First-principles data

Q: What does r2SCAN+rVV10 give for CsGaSnTe4 (cesium gallium tin telluride) [P4/n]?
A: The magnetization M is 0.0 μB/atom.

Task: estimate the r2SCAN result for MgAg6Cd [Fm-3m].
Answer: magnetization M 0.0 μB/atom

Q: What does LDA give for NaLaScTaO6 [Pc]?
A: The magnetization M is 0.0 μB/atom.

Task: estimate the r2SCAN+rVV10 result for TlGa5Te8 (thallium gallium telluride) [I-4m2].
Answer: magnetization M 0.0 μB/atom

Q: What does r2SCAN give for TlYSiO4 [Pnma]?
A: The magnetization M is 0.0 μB/atom.

Task: estimate the r2SCAN result for intermetallic FeCoNi2 [P4/mmm].
Answer: magnetization M 0.4 μB/atom

Q: What does r2SCAN give for ordered LiIn0.5Al0.5 [F-43m]?
A: The magnetization M is 0.0 μB/atom.

Q: What does r2SCAN give for Be3V2O8 (beryllium vanadium oxide) [P-4]?
A: The magnetization M is 0.0 μB/atom.